Simulation summary

TiCoCuZn (F-43m) by HSEsol -> bulk modulus 148 GPa
C7H5Bi (No. 7) by PET-OMAD-S+D3(BJ) (machine-learned potential) -> bulk modulus 16 GPa
HfCo4Al5 (No. 123) by MACE-MPA-0 (machine-learned potential) -> bulk modulus 173 GPa
K2TaRuO6 (No. 225) by GGA-PBEsol (remark: not the ground state; doubtful) -> bulk modulus 195 GPa
Co7Pd (No. 187) by MACE-MPA-0 (machine-learned potential) -> bulk modulus 191 GPa
CsHI2 (I4/mcm) by DFT-LDA -> bulk modulus 13 GPa
Mg5Ag6Pb (Immm) by PET-MAD-S 1.6 (machine-learned potential) -> bulk modulus 66 GPa
Mg5Ag6Cd (No. 71) by PET-MAD-S 1.6 (machine-learned potential) -> bulk modulus 68 GPa
Zr4Mg (No. 12) by PET-OMat-S (machine-learned potential) -> bulk modulus 67 GPa
FeNi7B4 (No. 35) by r²SCAN -> bulk modulus 266 GPa
RbKSnCl6 (No. 82) by r²SCAN -> bulk modulus 14 GPa
Rb2InH5 (No. 123) by DFT-LDA -> bulk modulus 20 GPa
HfNiC2 (No. 129) by r²SCAN -> bulk modulus 248 GPa
AgCu5 (P-62m) by GGA-PBEsol -> bulk modulus 155 GPa
BaIrGa6 (P4/mmm) by SevenNet-0 (machine-learned potential) -> bulk modulus 66 GPa
TiNBr (No. 166) by DFT-LDA -> bulk modulus 59 GPa
CdHg3Zn4S8 (No. 156) by Stillinger-Weber (force field) -> bulk modulus 84 GPa
KGeBiI6 (No. 149) by GGA-PBEsol -> bulk modulus 11 GPa
ZrTi3Bi2P2 (No. 156) by DFT-LDA -> bulk modulus 122 GPa
AgCuAlInTe4 (No. 82) by GGA-PBEsol -> bulk modulus 51 GPa
RbMgAs (No. 129) by r²SCAN -> bulk modulus 27 GPa
Cd2HgZnS4 (No. 8) by MACE-MPA-0 (machine-learned potential) -> bulk modulus 53 GPa
CoNiCu2 (No. 187) by SevenNet-l3i5 (machine-learned potential) -> bulk modulus 188 GPa
In2GaBP4 (No. 121), on the lattice of In2GaBAs4 by r²SCAN -> bulk modulus 50 GPa